First-principles data

Q: What does HSE06+D3 give for Ga4Se3S (Pm)?
A: The E − E(Cm order, 39% unlike pairs) is 0.225 meV atom⁻¹.